Computed values

Formula, Symmetry, Method, Result
NiAgYF6, "P-31c, #163", r2SCAN+U, average Bader volume of Ag 20.5 Å³; average Bader volume of Y 12.8 Å³; average Bader volume of Ni 8.9 Å³; average Bader volume of F 15.3 Å³
Zn8Hf3Sc, "P3m1, #156", DFT-r2SCAN, average Bader volume of Sc 12.0 Å³; average Bader volume of Hf 17.3 Å³; average Bader volume of Zn 16.4 Å³
ordered FrBr0.5Cl3.5, "I4/mmm, #139", r2SCAN+rVV10, average Bader volume of Fr 45.0 Å³; average Bader volume of Br 19.3 Å³; average Bader volume of Cl 30.3 Å³
YLuN2, "R-3m, #166", DFT-r2SCAN, average Bader volume of Lu 12.3 Å³; average Bader volume of Y 12.7 Å³; average Bader volume of N 15.4 Å³
IrLi7O6, "R3, #146", DFT-r2SCAN, average Bader volume of Li 2.9 Å³; average Bader volume of Ir 11.5 Å³; average Bader volume of O 15.5 Å³
DyP5, P21/m, DFT-r2SCAN, average Bader volume of Dy 16.9 Å³; average Bader volume of P 21.0 Å³
Zn3NiTi4, "P4/mmm, #123", DFT-r2SCAN, average Bader volume of Ti 11.6 Å³; average Bader volume of Ni 17.2 Å³; average Bader volume of Zn 18.7 Å³
TlTaP2O8, "C2/m, #12", DFT-r2SCAN, average Bader volume of Tl 31.8 Å³; average Bader volume of Ta 8.8 Å³; average Bader volume of P 2.9 Å³; average Bader volume of O 16.6 Å³
ZnScLa4, "P4/mmm, #123", DFT-r2SCAN, average Bader volume of La 33.2 Å³; average Bader volume of Sc 31.3 Å³; average Bader volume of Zn 28.1 Å³
Sn3As2P, "I4/mmm, #139", DFT-r2SCAN, average Bader volume of Sn 21.2 Å³; average Bader volume of As 25.2 Å³; average Bader volume of P 24.3 Å³
Co2LaB2C, "I4/mmm, #139", DFT-r2SCAN, average Bader volume of La 18.1 Å³; average Bader volume of Co 12.2 Å³; average Bader volume of B 7.2 Å³; average Bader volume of C 13.5 Å³
Sc3Lu2S6, "C2/m, #12", DFT-r2SCAN, average Bader volume of Lu 13.7 Å³; average Bader volume of Sc 10.6 Å³; average Bader volume of S 26.6 Å³
NiCoZr2, "P-1, #2", DFT-r2SCAN, average Bader volume of Zr 14.5 Å³; average Bader volume of Co 18.2 Å³; average Bader volume of Ni 17.8 Å³
K4As2O5, "Cm, #8", DFT-r2SCAN, average Bader volume of K 20.2 Å³; average Bader volume of As 21.8 Å³; average Bader volume of O 17.6 Å³
BaKAsO4, "Pnma, #62", DFT-r2SCAN, average Bader volume of K 19.5 Å³; average Bader volume of Ba 23.6 Å³; average Bader volume of As 7.7 Å³; average Bader volume of O 16.8 Å³
Au3Cu4Pd, "Pmma, #51", DFT-r2SCAN, average Bader volume of Pd 15.8 Å³; average Bader volume of Cu 10.9 Å³; average Bader volume of Au 17.9 Å³